We ran r²SCAN on ZrTaMo2Ge2 [#99] and found that its V/N is 16.9 Å^3/atom.
We ran MACE-MPA-0 (machine-learned potential) on Ca4Ga6O13 [#217] and found that its formation enthalpy is -2.44 eV per atom.
When MgZn2CdS2Se2 [Pm] is calculated with SCAN+rVV10, the V/N is 22.9 Å^3/atom.
When YSc2In3N6 [P3m1] is calculated with HSE, the theoretical smallest valence-to-conduction band gap at the same k-point is 2.732 eV.
When Mo4ZnC2P [#187] is calculated with GGA-PBEsol, the elastic modulus C33 is 323.5 GPa, the elastic modulus C44 is 132.7 GPa, the ν_VRH is 0.278, the polycrystalline longitudinal sound velocity is 6.597 km s⁻¹, the S-wave velocity of the polycrystalline material is 3.661 km s⁻¹ and the Θ_D (elastic) is 520.8 K.
When Sn5Ge2Si3 [#44] (-0.8% biaxial strain in the (100) plane) is calculated with LDA, the V/N is 26.8 Å^3/atom.
When La7In [#225] (+4.5% uniaxial strain along [110]) is calculated with GGA-PBEsol, the density of states N(E) averaged over approximately E_F ± 0.2 eV is 1.294 states/eV per atom, the strain-induced change in total energy is 8.675 meV per atom and the σ_uniaxial (tensile > 0) is 1.895 GPa.
When Li2ClI [#122] (-3% biaxial strain in the (001) plane) is calculated with r²SCAN, the theoretical band-gap energy is 5.21 eV.
We ran PBE0-1/3 on B2PAs [#122] and found that its theoretical band-gap energy is 3.02 eV.
When SrCu2Ga [#166] is calculated with GGA-PBEsol, the density of states N(E) averaged over approximately E_F ± 0.2 eV is 0.476 states/eV per atom, the average Fermi velocity is 6.280 10⁵ m/s, the direction-averaged Drude plasma frequency is 5.787 eV, the basal-plane Drude plasma energy ħω_p is 6.774 eV, the Drude plasma energy ħω_p along the c axis is 2.943 eV and the ρ_0λ averaged over transport directions is 12.06 10⁻¹⁶ Ω m².
We ran rev-vdW-DF2 on Ti4Pt4Sn3Si [Pmm2] (remark: doubtful: it includes the strain energy of another functional's geometry) and found that its formation enthalpy is -0.84 eV per atom.
When Cu2TeI6 [#148] is calculated with B3PW91, the theoretical smallest valence-to-conduction band gap at the same k-point is 2.260 eV.